[HSE06-D3(BJ)//r²SCAN+rVV10 with a CCSD(T) cluster correction] α-cristobalite SiO2(101) with 4.9 OCH3 per nm², etch step (*O)3Si(OCH3) + HF(g) + HF(g) → (*O)2SiF(OCH3) + *OH + HF(g) (HF breaking the Si-O back bond, with a second HF as the proton's relay), 1.63 nm² cell (remark: not checked against measurements; a better way to the gas may need less): desorption energy of the gas-phase product = 0.34 eV